r2SCAN+rVV10 run on ScSe5 in Cmcm, #63 finished: optical dielectric constant (real part, 633 nm) = -4.2, imaginary permittivity ε″ at 633 nm = 14
r²SCAN run on Y3RhGa3Si2 in P-62m, #189 finished: optical dielectric constant (real part, 633 nm) = 9.5, imaginary permittivity ε″ at 633 nm = 22
r2SCAN+rVV10 run on La4AuSe2S in P2/m, #10 finished: optical dielectric constant (real part, 633 nm) = -2.8, imaginary permittivity ε″ at 633 nm = 4.8
r²SCAN run on Hf6FePt2 in Amm2, #38 finished: optical dielectric constant (real part, 633 nm) = -0.61, imaginary permittivity ε″ at 633 nm = 19
r²SCAN run on LaMgAl4 in P6/mmm, #191 finished: optical dielectric constant (real part, 633 nm) = -11, imaginary permittivity ε″ at 633 nm = 25
r²SCAN run on Ti2TlC in P63/mmc finished: optical dielectric constant (real part, 633 nm) = 4.9, imaginary permittivity ε″ at 633 nm = 23
r²SCAN run on ReRh2Pt2 in I4/mmm, #139 finished: optical dielectric constant (real part, 633 nm) = -21, imaginary permittivity ε″ at 633 nm = 36
r²SCAN run on MgScHfS4 in Imma, #74 finished: optical dielectric constant (real part, 633 nm) = 4.0, imaginary permittivity ε″ at 633 nm = 0.38
r²SCAN run on B2 PdBe finished: optical dielectric constant (real part, 633 nm) = -7.2, imaginary permittivity ε″ at 633 nm = 9.9
r²SCAN run on PdAg3Au2 in P6/mmm, #191 finished: optical dielectric constant (real part, 633 nm) = -9.2, imaginary permittivity ε″ at 633 nm = 13
r²SCAN run on Ta3V8Mo in P3m1, #156 finished: optical dielectric constant (real part, 633 nm) = 5.3, imaginary permittivity ε″ at 633 nm = 39
r²SCAN run on Zr4SiC2S in P-6m2, #187 finished: optical dielectric constant (real part, 633 nm) = -3.5, imaginary permittivity ε″ at 633 nm = 17